DFT results

crystal, symmetry, theory, phonon energy at which the cumulative resistivity at 77 K reaches 50% of its total [meV]
Y2HfN3, P-3m1, PBEsol with spin–orbit coupling, 19
Ca3Ni4Si4, I-43m, r²SCAN, 19
Sn5Te6, R-3m, PBEsol with spin–orbit coupling, 7.1
Ti4SiN2, Cmcm, r²SCAN, 22
LaAl4, I4/mmm, r²SCAN, 11
Y2CoGa8, P4/mmm, r²SCAN, 11
LaCuSb2, P4/nmm, r²SCAN, 11
δ-Ni2Al3, P-3m1, r²SCAN, 24
sudburyite (PdSb), P63/mmc, r²SCAN, 7.4
HfTi3N4, Cmmm, PBEsol with spin–orbit coupling, 22
BaSc2Sb2O, P4/mmm, PBEsol with spin–orbit coupling, 13
Hf2Ag, I4/mmm, r²SCAN, 11
Nd2Ni7P4, Pmn21, GGA-PBEsol, 16
Sc3RhAl3Si2, P-62m, r²SCAN, 20
Bi2InTe4, R-3m, PBEsol with spin–orbit coupling, 8.2
BaIr2GaAs, I4mm, PBEsol with spin–orbit coupling, 9.2
NiGaSn, F-43m, r²SCAN, 15
Pr2Ni2In, P4/mbm, r²SCAN, 9.9
ThCu2Si2, I4/mmm, r²SCAN, 12
Re3As7, Im-3m, r²SCAN, 13
MoSi2-type Hf2Cu, I4/mmm, r²SCAN, 11
Y5RuCu4, P4/mmm, r²SCAN, 9.3
Cu7Al, Fm-3m, r²SCAN, 16
MoCoB, Pnma, r²SCAN, 23